Simulation summary

## bilayer van der Waals heterostructure of MgBr2 on HfSe2 with parallel AbC BcA stacking, sites labeled bottom to top, uppercase for anions and lowercase for cations, strained to the same lattice parameter
rev-vdW-DF2 results
remark: not checked against measurements
Δφ (electrostatic potential in vacuum, above minus below): 79.2 mV
in-plane rigid-layer mode frequency: 11.6 cm^-1
ω_LBM (rigid layers): 29.1 cm^-1

## parallel MgBr2/SnSe2 bilayer (MgBr2 on top) halfway between AbC AbC and AbC BcA stacking, sites labeled bottom to top, uppercase for anions and lowercase for cations, strained to the same lattice parameter
HSE06-D3(BJ) on r²SCAN+rVV10 geometries results
remark: not checked against measurements
Δφ (electrostatic potential in vacuum, above minus below): 82.8 mV

## PtSSe (S-Pt-Se from the bottom) on PtS2 bilayer midway between AbC AcB and AbC BaC stacking, sites labeled bottom to top, uppercase for anions and lowercase for cations, strained to the same lattice parameter
optB86b-vdW results
remark: not checked against measurements
Δφ (electrostatic potential in vacuum, above minus below): 694.9 mV

## bilayer of GaSe-type GaInSe2 (Se-Ga-In-Se from the bottom) on ZrSe2 in AbC CaaC stacking, sites labeled bottom to top, uppercase for anions and lowercase for cations, strained to the same lattice parameter
rev-vdW-DF2 results
remark: not checked against measurements
Δφ (electrostatic potential in vacuum, above minus below): -97.8 mV

## a bilayer of HfSSe (S-Hf-Se from the bottom) on HfS2 midway between AbC AcB and AbC BaC stacking, sites lettered from the bottom, anions in capitals, strained to a common lattice
rev-vdW-DF2 results
remark: not checked against measurements
Δφ (electrostatic potential in vacuum, above minus below): -0.4 mV

## ZrSSe monolayer on a GaSe monolayer in AbbA BcA stacking, with ZrSSe ordered S-Zr-Se from the bottom, sites labeled bottom to top, uppercase for anions and lowercase for cations, strained to the same lattice parameter
rev-vdW-DF2 results
remark: not checked against measurements
Δφ (electrostatic potential in vacuum, above minus below): -98.9 mV
in-plane rigid-layer mode frequency: 14.9 cm^-1
ω_LBM (rigid layers): 30.9 cm^-1

## a bilayer of MoSiGeN4 (N-Si-N-Mo-N-Ge-N from the bottom) on MoSi2N4 in AbBcBbA BcCaCcB stacking, sites lettered from the bottom, anions in capitals, strained to a common lattice
HSE06-D3(BJ) on r²SCAN+rVV10 geometries results
remark: not checked against measurements
Δφ (electrostatic potential in vacuum, above minus below): -448.3 mV

## bilayer of GaSe-type Ga2SSe (Se-Ga-Ga-S from the bottom) on PtSe2 in AbC BaaB stacking, sites labeled bottom to top, uppercase for anions and lowercase for cations, strained to the same lattice parameter
HSE06-D3(BJ) on r²SCAN+rVV10 geometries results
remark: not checked against measurements; rough at this method's coarser settings
Δφ (electrostatic potential in vacuum, above minus below): -136.5 mV

## SnSSe-on-HfSe2 bilayer, AbC BcA stacked, with the SnSSe layer ordered Se-Sn-S upward, sites labeled bottom to top, uppercase for anions and lowercase for cations, strained to the same lattice parameter
HSE06-D3(BJ) on r²SCAN+rVV10 geometries results
remark: not checked against measurements
Δφ (electrostatic potential in vacuum, above minus below): -379.9 mV

## bilayer of BiTeCl (Te-Bi-Cl from the bottom) midway between AbC AbC and AbC BcA stacking, stacking listed bottom to top, anions in uppercase
optB86b-vdW results
remark: not checked against measurements
Δφ (electrostatic potential in vacuum, above minus below): -1969.7 mV

## bilayer of α-In2Se3-type In2Te3 (fourfold side down) midway between AbBcA BaAcB and AbBcA CbBaC stacking, stacking listed bottom to top, anions in uppercase
HSE06-D3(BJ) on r²SCAN+rVV10 geometries results
remark: not checked against measurements; a layer's own planes slip at some shifts, so it may keep its form only by symmetry
Δφ (electrostatic potential in vacuum, above minus below): -1982.4 mV

## bilayer of GaSe-type GaInS2 (S-Ga-In-S from the bottom) on PtSe2 in AbC BaaB stacking, sites labeled bottom to top, uppercase for anions and lowercase for cations, strained to the same lattice parameter
HSE06-D3(BJ) on r²SCAN+rVV10 geometries results
remark: not checked against measurements
Δφ (electrostatic potential in vacuum, above minus below): -393.0 mV